| Formula | System | Method | Remark | Barrier height along the sliding path [meV per unit cell] | Lateral sliding barrier divided by the in-plane cell area [meV Å⁻²] | Maximum shear stress along the interlayer sliding path [MPa] |
|---|---|---|---|---|---|---|
| an antiparallel bilayer of SnS2 sliding from AbC AcB to AbC BaC stacking | under a vertical pressure of 2 GPa, sites lettered from the bottom, anions in capitals | optB86b-vdW | not checked against measurements; sensitive to the choice of valence shells | 38.61 | 3.311 | 784 |